Calculated properties

At the PET-OMat-S (machine-learned potential) level, fluorite-type SiO2 (Fm-3m) shows an energy relative to the P212121 structure of 1263 meV/atom.